DFT results

Compound; Space group; Theory; States at the Fermi level per eV per atom of its element (Hf 5d); States at the Fermi level per eV per atom of its element (Ir 5d); States at the Fermi level per eV per atom of its element (Au 5d); States at the Fermi level per eV per atom of its element (Al 3p)
Hf3Ir2AuAl3; P-62m; DFT-r2SCAN; 0.17; 0.25; 0.026; 0.088